## ordered Cd₀.₆Mg₀.₄S₀.₈Te₀.₂ in #160
r2SCAN results
remark: without LO-TO splitting
highest phonon wavenumber at q = 0 (without LO–TO splitting): 378 cm⁻¹

## Zr₂CB in #99
r2SCAN results
ΔEf: -0.74 eV per atom

## ordered Ta₀.₅Nb₀.₅Ru₂Cu in #139
PBEsol results
second-order elastic constant C33: 338.3 GPa
second-order elastic constant C44: 162.2 GPa
Poisson's ratio (Voigt–Reuss–Hill average): 0.313
isotropic aggregate VP: 5.845 km s⁻¹
transverse sound velocity vt of the polycrystalline aggregate: 3.052 km s⁻¹
elastic-constant Debye temperature TD: 423.9 K

## YErC₄ in #65, using the LaYC₄ cell parameters
PET-OMat-S (machine-learned potential) results
lowest zone-centre optic mode frequency (negative when imaginary): 51.67 cm⁻¹

## Sr₂SnI₆ in #12
PET-OMat-S+D3(BJ) (machine-learned potential) results
bulk modulus: 13 GPa

## WTiSi₂ in #11
PBEsol results
DOS within ~0.2 eV of EF: 0.524 states/eV per atom
Hill-averaged shear modulus GH: 104.8 GPa
Young's modulus (Voigt–Reuss–Hill average): 267.1 GPa
Poisson's ratio (Voigt–Reuss–Hill average): 0.274
isotropic aggregate VP: 6.329 km s⁻¹
transverse sound velocity vt of the polycrystalline aggregate: 3.533 km s⁻¹

## CaScCu₂Pb₂ in #164, ε_biax = +1.5% in the (0001) plane, all other strains zero
PBEsol results
DOS within ~0.2 eV of EF: 0.479 states/eV per atom
mean in-plane stress (negative in compression): 2.419 GPa

## AgIn3As2Se2 in P-4m2
r2SCAN results
unit cell dimension a: 4.289 Å
c lattice constant: 12.31 Å
mass density: 5.572 g cm⁻³
average nearest-neighbor distance ⟨dNN⟩: 2.636 Å